Cu2ZnO4 (I41/amd), holes
functional: r²SCAN + spin-orbit coupling
remark: The undoped crystal's own electrons and holes change the coefficient by 10 μV/K or more up to 10¹⁹ per cm³ at 600 K and up to 10²⁰ at 900 K, and the second set's often at heavier doping and lower temperature too. Those values, of which some even have their sign reversed, hang on the gap, and on giving electrons and holes the same relaxation time. r2SCAN usually makes a gap too narrow. HSE06 gives these bands a gap of 2.26 eV
Seebeck coefficient at 600 K and a carrier concentration of 1e+18 cm⁻³: -96 uV/K
Seebeck coefficient at 600 K and a carrier concentration of 1e+19 cm⁻³: 494 uV/K
Seebeck coefficient at 600 K and a carrier concentration of 1e+20 cm⁻³: 463 uV/K
Seebeck coefficient at 600 K and a carrier concentration of 1e+21 cm⁻³: 267 uV/K